Computed values

With r2SCAN meta-GGA, we obtain for MnTi₇O₁₆ in P2/m a shear modulus of 120 GPa and a Young's modulus of 307 GPa.

Calculations on Cu₃PSe₂S₂ in C2 with r2SCAN meta-GGA yield a shear modulus of 33 GPa and a Young's modulus of 88 GPa.

Calculations on KWTe2 in P-1 with r²SCAN+rVV10 yield a shear modulus of 30 GPa and a Young's modulus of 75 GPa.

With r2SCAN meta-GGA, we obtain for WPd₂ in Immm a shear modulus of 115 GPa and a Young's modulus of 301 GPa.

With r2SCAN meta-GGA, we obtain for NaHf2Ta2Al13Si in P4/nmm a shear modulus of 84 GPa and a Young's modulus of 196 GPa.

With r2SCAN meta-GGA, we obtain for Ru4Ta3O14 in P42/mnm a shear modulus of 96 GPa and a Young's modulus of 255 GPa.

With r²SCAN+U, we obtain for KNaCu₂O₄ in Pmmn a shear modulus of 20 GPa and a Young's modulus of 52 GPa.

With r2SCAN meta-GGA, we obtain for K2SrNi4Ge4 in I4/mmm a shear modulus of 10 GPa and a Young's modulus of 24 GPa.

With r2SCAN meta-GGA, we obtain for Li₃Mg₂Zn₇In₃Se₂S₁₃ in P1 a shear modulus of 24 GPa and a Young's modulus of 64 GPa.

With GGA-PBEsol, we obtain for Ag₂WO₄ in Fd3̄m a shear modulus of 6 GPa and a Young's modulus of 17 GPa.

With r²SCAN+rVV10, we obtain for Nd2Ge2O7 in Fd-3m a shear modulus of 109 GPa and a Young's modulus of 277 GPa.

Calculations on CaCu₂HfO₄ in Pnnm with r2SCAN meta-GGA yield a shear modulus of 41 GPa and a Young's modulus of 112 GPa.

Calculations on KY₂CuTeSe₃ in Cmcm with r²SCAN+rVV10 yield a shear modulus of 28 GPa and a Young's modulus of 69 GPa.

Calculations on CaPtIn2 in Cmcm with r2SCAN meta-GGA yield a shear modulus of 33 GPa and a Young's modulus of 87 GPa.

Calculations on Na₅WSbSe₈ in Fdd2 with r²SCAN+rVV10 yield a shear modulus of 8 GPa and a Young's modulus of 22 GPa.

Calculations on CoScTe in F4̄3m with r2SCAN meta-GGA yield a shear modulus of 74 GPa and a Young's modulus of 184 GPa.

Calculations on ScHf₆Zr₃N₁₂ in P2/m with DFT-LDA yield a shear modulus of 144 GPa and a Young's modulus of 359 GPa.

With r²SCAN+rVV10, we obtain for Zn₂Be₈Se₇S₃ in P1 a shear modulus of 52 GPa and a Young's modulus of 130 GPa.

With r2SCAN meta-GGA, we obtain for ZnAl2SiN4 in Cm a shear modulus of 130 GPa and a Young's modulus of 324 GPa.

Calculations on SrCu₂Si in P6₃/mmc with r2SCAN meta-GGA yield a shear modulus of 36 GPa and a Young's modulus of 93 GPa.

With r²SCAN+rVV10, we obtain for HgSc₂SnS₆ in I4₁/amd a shear modulus of 22 GPa and a Young's modulus of 59 GPa.

Calculations on ReCo in P6̄m2 with r2SCAN meta-GGA yield a shear modulus of 118 GPa and a Young's modulus of 309 GPa.

With r2SCAN meta-GGA, we obtain for Ag₄Mg₈ZnAl₃Te₁₆ in P1 a shear modulus of 12 GPa and a Young's modulus of 32 GPa.

With r²SCAN+rVV10, we obtain for SbP4 in C2/m a shear modulus of 19 GPa and a Young's modulus of 48 GPa.

With r2SCAN meta-GGA, we obtain for Mg₃Ti₄Co₄Cu₃Sb₇ in R3 a shear modulus of 67.4 GPa and a Young's modulus of 168 GPa.

Calculations on MgHf₂N₃F in R3̄m with r²SCAN+rVV10 yield a shear modulus of 82 GPa and a Young's modulus of 212 GPa.

Calculations on Li3Ca2PN4 in C2/m with r2SCAN meta-GGA yield a shear modulus of 53 GPa and a Young's modulus of 125 GPa.

With DFT-LDA, we obtain for NbRuSi₂ in Pnma a shear modulus of 123 GPa and a Young's modulus of 313 GPa.

Calculations on ZrMo₂C₃ in P6₃/mmc with DFT-LDA yield a shear modulus of 216 GPa and a Young's modulus of 532 GPa.

Calculations on LiSrAlN₂ in P2₁/c with r2SCAN meta-GGA yield a shear modulus of 64 GPa and a Young's modulus of 156 GPa.

With r2SCAN meta-GGA, we obtain for Mg₂GaGe₂P₅ in C222₁ a shear modulus of 39 GPa and a Young's modulus of 100 GPa.

Calculations on Fe₅Ni₆Ga in P3̄m1 with r2SCAN meta-GGA yield a shear modulus of 46 GPa and a Young's modulus of 128 GPa.